First-principles data

Compound  Case  Theory  Remark  ⁷¹Ga QCC (C_Q) [MHz]
low-density a-InGaZnO$_4$ model with ρ = 4.75 g·cm⁻³  Ga atom (bonded to 4 O; 2.30 Å from the defect) at an O vacancy (charge +2; the missing O was bonded to 1 In, 1 Ga and 1 Zn; nearest metals Zn at 1.7 Å, In at 2.3 Å, Ga at 2.3 Å, Ga at 3.3 Å and Zn at 3.5 Å)  LAK on r2SCAN geometries  such values missed their lab check; a learned potential made the glass  23.9